Computed values

r²SCAN-L gives NbPt12Al3 (P4/mmm) a density of states within about 0.4 eV of the Fermi level of 0.473 states/eV per atom.
HISS predicts that Ti10Ge3Si3 (P-62m) has a density of states within about 0.4 eV of the Fermi level of 0.387 states/eV per atom.
r2SCAN meta-GGA gives a Bi dopant on a Cu site (BiCu) in Pt7Cu (Fm-3m) (1 in 4) a density of states within about 0.4 eV of the Fermi level of 1.069 states/eV per atom.
HISS predicts that a neutral Al-on-Zn antisite in WZnAl2 (I-4m2) (36-atom cell) has a density of states within about 0.4 eV of the Fermi level of 0.076 states/eV per atom.
HSE06 hybrid DFT gives a neutral Sn vacancy defect (VSn) (site 3 of 3) in Ba2RhIr3Sn4 (P-4m2) (30-atom cell) a density of states within about 0.4 eV of the Fermi level of 0.408 states/eV per atom.
HSE06 hybrid DFT predicts that a neutral Ir vacancy defect (VIr) (next to 3 Ca and 6 Sn) in CaIrSn (P31m) (27-atom cell) has a density of states within about 0.4 eV of the Fermi level of 0.447 states/eV per atom.
MS0 gives a Zr dopant on a Hf site (ZrHf) in Heusler HfNi2Al (Fm-3m) (1 in 8) a density of states within about 0.4 eV of the Fermi level of 0.659 states/eV per atom.
HSE06 hybrid DFT predicts that a Zn dopant on a Ga site (ZnGa) in HfCuGaAl (Pmmm) (1 in 8) has a density of states within about 0.4 eV of the Fermi level of 0.286 states/eV per atom.
vdW-DF2 gives a Co dopant on a Fe site (CoFe) (site 2 of 4) in TaNb2Fe8Al (P3m1) (1 in 24) a density of states within about 0.4 eV of the Fermi level of 1.241 states/eV per atom, a spin polarisation near the Fermi level of -4.80 %, a net spin moment of the cell of 26.8 μB and a largest spin moment on one atom of 1.439 μB.
HSE12s predicts that a neutral Zn-on-Au antisite (14-fold site) in SrAu10Zn2 (P-1) (26-atom cell) has a density of states within about 0.4 eV of the Fermi level of 0.246 states/eV per atom.
DFT (PBEsol) predicts that a S dopant on a N site (SN) (next to 4 Hf, 1 Nb and 1 W) in HfNb2WN2 (P4mm) (1 in 8) has a density of states within about 0.4 eV of the Fermi level of 0.662 states/eV per atom.
r2SCAN meta-GGA gives Zr3Pd2Zn7 (C2/m) a density of states within about 0.4 eV of the Fermi level of 0.793 states/eV per atom.
DFT (PBEsol) predicts that a neutral Al vacancy defect (VAl) in UAl3 (Pm-3m) (32-atom cell) has a density of states within about 0.4 eV of the Fermi level of 1.516 states/eV per atom, a net spin moment of the cell of 0.000 μB and a largest spin moment on one atom of 1.938 μB.
AM05 gives Ti3Mo13 (Amm2) a density of states within about 0.4 eV of the Fermi level of 0.635 states/eV per atom.
HSE03 predicts that a neutral In vacancy defect (VIn) in CoPdAu2In (P3m1) (30-atom cell) has a density of states within about 0.4 eV of the Fermi level of 0.376 states/eV per atom, a spin polarisation near the Fermi level of -0.30 %, a net spin moment of the cell of 0.343 μB and a largest spin moment on one atom of 2.234 μB.
r2SCAN meta-GGA predicts that a neutral Ge vacancy defect (VGe) in TiPdGe (P-6m2) (36-atom cell) has a density of states within about 0.4 eV of the Fermi level of 0.634 states/eV per atom.
HSE06 hybrid DFT gives a neutral Cu-on-Al antisite (site 5 of 5) in Ag2Cu5Al5 (P3m1) (48-atom cell) a density of states within about 0.4 eV of the Fermi level of 0.252 states/eV per atom.
GAM gives neutral interstitial H (H_i) in TiCu3S4 (P-43m) (32-atom cell) a density of states within about 0.4 eV of the Fermi level of 0.624 states/eV per atom.
DFT-LDA predicts that a neutral U vacancy defect (VU) in USeTe (Pnma) (24-atom cell) has a density of states within about 0.4 eV of the Fermi level of 1.958 states/eV per atom, a spin polarisation near the Fermi level of 82.11 %, a net spin moment of the cell of 10.54 μB and a largest spin moment on one atom of 1.585 μB.
DFT (PBEsol) predicts that a F dopant on an O site (FO) in BaRuO3 (P63mc) (5.56% F) has a density of states within about 0.4 eV of the Fermi level of 0.565 states/eV per atom.
vdW-DF-cx gives Ta3WIr4 (Pmmm) a density of states within about 0.4 eV of the Fermi level of 0.651 states/eV per atom.
HSE06 hybrid DFT gives Ti substituting for Sc in ScIrAu2 (P4/mmm) (1 in 8) a density of states within about 0.4 eV of the Fermi level of 0.180 states/eV per atom.
mBEEF predicts that TiPt4Se8Te2 (P3m1) has a density of states within about 0.4 eV of the Fermi level of 0.323 states/eV per atom, a spin polarisation near the Fermi level of 17.78 % and a largest spin moment on one atom of 0.213 μB.
r2SCAN meta-GGA gives a neutral C vacancy defect (VC) (next to 3 Ta and 3 Ti) in Ta3Ti2C5 (R-3m) (40-atom cell) a density of states within about 0.4 eV of the Fermi level of 0.277 states/eV per atom.
r2SCAN meta-GGA gives a Pd dopant on an Ir site (PdIr) in UIrSi3 (I4mm) (1 in 5) a density of states within about 0.4 eV of the Fermi level of 0.554 states/eV per atom, a spin polarisation near the Fermi level of 47.58 %, a net spin moment of the cell of 13.45 μB and a largest spin moment on one atom of 2.410 μB.
vdW-DF2 predicts that MoW3Pt4 (Fmm2) has a density of states within about 0.4 eV of the Fermi level of 0.729 states/eV per atom and an energy of mixing from MoPt and WPt in the Pmma structure of -2.264 meV/atom.
DFT (PBEsol) predicts that neutral antisite Mo on the W sublattice (MoW) (site 1 of 3) in W7Mo (R-3m) (32-atom cell) has a density of states within about 0.4 eV of the Fermi level of 0.505 states/eV per atom.
DFT (PBEsol) predicts that a Pb dopant on a Hf site (PbHf) in Hf6CN (P-31c) (1 in 24) has a density of states within about 0.4 eV of the Fermi level of 0.697 states/eV per atom.
r²SCAN-L gives a neutral P interstitial (P_i) in Ta2BP (P63/mmc) (32-atom cell) a density of states within about 0.4 eV of the Fermi level of 0.295 states/eV per atom.
DFT (PBEsol) gives a Cu dopant on a Ni site (CuNi) (site 1 of 3) in Cr3Ni5 (Cmmm) (1 in 20) (remark: doubtful) a density of states within about 0.4 eV of the Fermi level of 1.212 states/eV per atom, a spin polarisation near the Fermi level of 34.23 %, a net spin moment of the cell of 8.371 μB and a largest spin moment on one atom of 1.649 μB.
r2SCAN meta-GGA gives Ir2PtCuAl8 (P422) a density of states within about 0.4 eV of the Fermi level of 0.386 states/eV per atom.
HSE06 hybrid DFT predicts that a Fe dopant on a Pd site (FePd) (site 1 of 3) in Pd3CuSe6 (R3) (1 in 12) has a density of states within about 0.4 eV of the Fermi level of 0.296 states/eV per atom.